| Crystal | Symmetry | Case | Functional | Remark | Result |
|---|---|---|---|---|---|
| solid phase of La(iPr-guan)3 | - | molecular crystal, SG C2/c, 4 f.u./primitive cell, hypothetical packing modeled on the Nd analog | rev-vdW-DF2 | - | density 1.261 g/cm³; lattice constant along the unique axis 12.713 Å |
| nickel monoaluminide (NiAl) | Pm-3m | randomly distributed substitutional Zn on Al sites, defect-to-lattice-site ratio 25.0:100, corresponding to 50% of the aluminum positions | PBEsol | - | density 7.52 g/cm³; volume change from the perfect crystal with as many sites (uncertain by 0.5 points or more) -0.8 % |
| copper dialuminide (CuAl2) | I4/mcm | randomly distributed substitutional Ar on Al sites, defect-to-lattice-site ratio 2.9:100, corresponding to 4% of the aluminum positions | PBEsol | many defects may have changed form on relaxing | density 4.40 g/cm³; volume change from the perfect crystal with as many sites (uncertain by 0.5 points or more) 3.1 % |
| monoclinic HfO2 of space group P21/c doped with La at a 6.25% cation-site fraction and H at a 3.12% anion-site fraction | - | relaxed lattice parameters and positions (zero stress), one Hf30La2O62H2 SQS, no configurational averaging | r2SCAN+rVV10 | - | density 9.883 g/cm³; effective polar phonon frequency 341 cm-1 |
| cobalt disilicide (CoSi2) | Fm-3m | randomly distributed substitutional Rh on Co sites, defect-to-lattice-site ratio 12.1:100, corresponding to 36% of the cobalt positions | PBEsol | - | density 5.46 g/cm³; volume change from the perfect crystal with as many sites (uncertain by 0.5 points or more) 6.2 % |
| aluminium (Al) | Fm-3m | randomly distributed substitutional Ta on Al sites, concentration of 12.0 per 100 host sites | PBEsol | - | density 4.67 g/cm³; volume change from the perfect crystal with as many sites (uncertain by 0.5 points or more) -0.2 % |
| solid Ba2(C9H19N4)4 (C9H19N4 has SMILES CC(=CC(C)=NN(C)C)[N-]N(C)C) | - | 1 formula unit per primitive cell of the P-1 molecular crystal | rev-vdW-DF2 | - | density 1.443 g/cm³; lowest optical phonon wavenumber at Γ 21 cm-1 |
| wurtzite-type ZnO with sodium substituted on 16.7% and boron on 16.7% of the cation sites | - | relaxed lattice parameters and positions (zero stress), one Zn32Na8B8O48 SQS, no configurational averaging | r2SCAN+rVV10 | - | density 4.791 g/cm³; effective polar phonon frequency (perpendicular to c) 371 cm-1; effective polar phonon frequency (along c) 382 cm-1 |